compound & symmetry & system & method & mean transverse strain [%] \\
\hline
rutile VO$_{2}$ & - & -1% uniaxial strain parallel to [001] & PBEsol & 0.275 \\
InAlN2 & P3m1 & +1% uniaxial strain along [0001] & PBEsol & -0.249 \\
Ga2AlAs3 & P3m1 & -1% uniaxial strain along [11-20] & PBEsol & 0.247 \\
HfMoN$_{2}$ & P$\bar{6}$m2 & -1.6% uniaxial strain parallel to [1$\bar{1}$00] & PBEsol & 0.647 \\